Task: estimate the B2GP-PLYP-D3(BJ)//ωB97X-D3(BJ) result for the gas-phase dissociative ionization e⁻ + AsH2(OtBu) → AsH(OtBu) + H⁺ + 2 e⁻ (remark: not checked against measurements).
Answer: thermochemical threshold energy at 0 K 16.38 eV

Q: What does CCSD(T)//ωB97X-D3(BJ) give for the gas-phase dissociative ionization e⁻ + BaMe → Ba⁺ + CH3 + 2 e⁻ (remark: not checked against measurements)?
A: The thermochemical threshold energy at 0 K is 6.88 eV.

Q: What does r2SCAN-D4//ωB97X-D3(BJ) give for the gas-phase ion-pair formation e⁻ + Nb(NtBu)Br2 → NbBr2⁻ + NtBu⁺ (rearranged) + e⁻ (remark: not checked against measurements; a ground state's spin is unsure)?
A: The thermochemical threshold energy at 0 K is 9.56 eV.

Task: estimate the PBE0-D3(BJ)//ωB97X-D3(BJ) result for e + TaCl$_{4}$(NH$_{2}$) → Cl + TaCl$_{3}$(NH$_{2}$)+ + 2e (dissociative ionization, gas phase) (remark: not checked against measurements).
Answer: thermochemical threshold energy at 0 K 10.60 eV

Task: estimate the PBE0-D3(BJ)//ωB97X-D3(BJ) result for the gas-phase dissociative electron attachment e⁻ + IrMeF → IrMe + F⁻ (remark: not checked against measurements; a ground state's spin is unsure).
Answer: thermochemical threshold energy at 0 K 0.81 eV

Task: estimate the B2GP-PLYP-D3(BJ)//ωB97X-D3(BJ) result for the gas-phase dissociative electron attachment e⁻ + PhPO3H2 → C6H6O3P⁻ (SMILES [O]P(=O)(O)c1ccccc1) + H (parent molecule: phenylphosphonic acid) (remark: not checked against measurements).
Answer: thermochemical threshold energy at 0 K 0.54 eV

Task: estimate the ωB97M-V//ωB97X-D3(BJ) result for the EI fragmentation pathway CuO + e⁻ → Cu⁺ + O + 2e⁻ (gas phase) (remark: not checked against measurements).
Answer: thermochemical threshold energy at 0 K 10.54 eV

Task: estimate the PBE0-D3(BJ)//ωB97X-D3(BJ) result for the gas-phase reaction e + SeOF$_{4}$ → SeOF$_{3}$ + F⁺ + 2e (remark: not checked against measurements).
Answer: thermochemical threshold energy at 0 K 20.31 eV

Q: What does r2SCAN-D4//ωB97X-D3(BJ) give for dissociative electron capture by CF$_{2}$CFCF$_{2}$ in the gas phase giving C$_{2}$F$_{3}$ + CF$_{2}$⁻ (parent molecule: pentafluoroallyl radical) (remark: not checked against measurements)?
A: The thermochemical threshold energy at 0 K is 3.10 eV.

Task: estimate the PBE0-D3(BJ)//ωB97X-D3(BJ) result for the gas-phase dissociative ionization e⁻ + IrMe(CO) → Ir(CO)⁺ + CH3 + 2 e⁻ (remark: not checked against measurements; includes a large, rough spin-orbit shift).
Answer: thermochemical threshold energy at 0 K 10.95 eV

Q: What does ωB97M-V//ωB97X-D3(BJ) give for the gas-phase dissociative electron attachment e⁻ + RuMe(CO) → Ru(CO) + CH3⁻ (remark: not checked against measurements)?
A: The thermochemical threshold energy at 0 K is 2.23 eV.

Q: What does r2SCAN-D4//ωB97X-D3(BJ) give for the reaction MnOCl$_{2}$(g) + e⁻ → MnOCl⁺(g, rearranged) + Cl⁻(g) + e⁻ (remark: not checked against measurements; a ground state's spin is unsure)?
A: The thermochemical threshold energy at 0 K is 10.14 eV.

Task: estimate the PBE0-D3(BJ)//ωB97X-D3(BJ) result for the gas-phase dissociative electron attachment e⁻ + MeOCH2CH2OMe → CH3OCH2CH2 + OCH3⁻ (parent molecule: 1,2-dimethoxyethane) (remark: not checked against measurements).
Answer: thermochemical threshold energy at 0 K 1.99 eV

Q: What does CCSD(T)//ωB97X-D3(BJ) give for the gas-phase dissociative ionization e⁻ + Mn(MeCp) → Mn⁺ + MeCp + 2 e⁻ (remark: not checked against measurements)?
A: The thermochemical threshold energy at 0 K is 9.87 eV.

Q: What does r2SCAN-D4//ωB97X-D3(BJ) give for the gas-phase dissociative electron attachment e⁻ + ZnEt(CF3) → ZnEt + CF3⁻ (remark: not checked against measurements)?
A: The thermochemical threshold energy at 0 K is 1.42 eV.

Q: What does r2SCAN-D4//ωB97X-D3(BJ) give for the gas-phase ion-pair formation e⁻ + MoCl3(NCMe)2 → MoCl3(NCMe)⁻ + MeCN⁺ + e⁻ (NCMe: acetonitrile) (remark: not checked against measurements)?
A: The thermochemical threshold energy at 0 K is 10.61 eV.

Task: estimate the r2SCAN-D4//ωB97X-D3(BJ) result for the gas-phase dissociative electron attachment e⁻ + InH(NMe3) → In(NMe3)⁻ + H (remark: not checked against measurements).
Answer: thermochemical threshold energy at 0 K 2.33 eV

Task: estimate the r2SCAN-D4//ωB97X-D3(BJ) result for e + ZrH$_{2}$Cl → Cl + ZrH$_{2}$+ + 2e (dissociative ionization, gas phase) (remark: not checked against measurements; a structure keeps a stray imaginary mode).
Answer: thermochemical threshold energy at 0 K 12.45 eV

Task: estimate the ωB97M-V//ωB97X-D3(BJ) result for the gas-phase dissociative electron attachment e⁻ + InMe3(NMe3) → InMe2(NMe3) + CH3⁻ (remark: not checked against measurements).
Answer: thermochemical threshold energy at 0 K 2.84 eV

Q: What does PBE0-D3(BJ)//ωB97X-D3(BJ) give for the gas-phase dissociative ionization e⁻ + InMe2(OMe) → InMe2⁺ + OCH3 + 2 e⁻ (remark: not checked against measurements)?
A: The thermochemical threshold energy at 0 K is 8.98 eV.

Q: What does B2GP-PLYP-D3(BJ)//ωB97X-D3(BJ) give for the gas-phase ion-pair formation e⁻ + (CH2SiCl2)2 → C2H4Cl3Si2⁺ (SMILES Cl[Si]1C[Si](Cl)(Cl)C1) (rearranged) + Cl⁻ + e⁻ (parent molecule: 1,1,3,3-tetrachloro-1,3-disilacyclobutane) (remark: not checked against measurements)?
A: The thermochemical threshold energy at 0 K is 8.37 eV.

Q: What does PBE0-D3(BJ)//ωB97X-D3(BJ) give for the gas-phase DEA channel GeCl$_{2}$(NH$_{2}$)$_{2}$ + e⁻ → GeCl$_{2}$(NH$_{2}$)⁻ + NH$_{2}$ (remark: not checked against measurements)?
A: The thermochemical threshold energy at 0 K is 0.50 eV.

Q: What does B2GP-PLYP-D3(BJ)//ωB97X-D3(BJ) give for the gas-phase dissociative electron attachment e⁻ + GaMe(NCO) → GaMe + NCO⁻ (remark: not checked against measurements)?
A: The thermochemical threshold energy at 0 K is -0.56 eV.

Q: What does ωB97M-V//ωB97X-D3(BJ) give for the gas-phase dissociative electron attachment e⁻ + 4-MeOC6H4NH2 → C7H8NO (SMILES COc1ccc([NH])cc1) + H⁻ (parent molecule: 4-methoxyaniline) (remark: not checked against measurements)?
A: The thermochemical threshold energy at 0 K is 2.97 eV.

Task: estimate the B2GP-PLYP-D3(BJ)//ωB97X-D3(BJ) result for the Ru(CO)$_{2}$⁺ + PF$_{3}$⁻ channel in the electron-impact ion-pair dissociation of gas-phase Ru(CO)$_{2}$(PF$_{3}$) (remark: not checked against measurements).
Answer: thermochemical threshold energy at 0 K 9.86 eV

Q: What does B2GP-PLYP-D3(BJ)//ωB97X-D3(BJ) give for dissociative electron ionisation of an isolated P(OH)$_{3}$ molecule into P(OH)$_{2}$⁺, neutral OH and 2 outgoing electrons (remark: not checked against measurements)?
A: The thermochemical threshold energy at 0 K is 11.54 eV.

Task: estimate the ωB97M-V//ωB97X-D3(BJ) result for the gas-phase DEA channel SiH(CH=CH2) + e⁻ → C$_{2}$H$_{3}$⁻ + SiH (remark: not checked against measurements).
Answer: thermochemical threshold energy at 0 K 2.96 eV

Q: What does r2SCAN-D4//ωB97X-D3(BJ) give for the reaction PbOCl$_{2}$(g) + e⁻ → PbOCl⁺(g, rearranged) + Cl⁻(g) + e⁻ (remark: not checked against measurements)?
A: The thermochemical threshold energy at 0 K is 6.62 eV.

Task: estimate the CCSD(T)//ωB97X-D3(BJ) result for the gas-phase dissociative ionization e⁻ + SnH2(iPr) → SnH(iPr)⁺ + H + 2 e⁻ (remark: not checked against measurements).
Answer: thermochemical threshold energy at 0 K 9.72 eV

Task: estimate the ωB97M-V//ωB97X-D3(BJ) result for the gas-phase dissociative electron attachment e⁻ + CH2=NH → H2CN⁻ + H (parent molecule: methanimine) (remark: not checked against measurements).
Answer: thermochemical threshold energy at 0 K 3.20 eV

Task: estimate the PBE0-D3(BJ)//ωB97X-D3(BJ) result for the gas-phase ion-pair formation e⁻ + PEt2 → PEt⁻ + C2H5⁺ + e⁻ (remark: not checked against measurements).
Answer: thermochemical threshold energy at 0 K 10.22 eV

Q: What does PBE0-D3(BJ)//ωB97X-D3(BJ) give for the gas-phase dissociative electron attachment e⁻ + SnMeI3 → SnMeI2⁻ + I (remark: not checked against measurements)?
A: The thermochemical threshold energy at 0 K is -0.58 eV.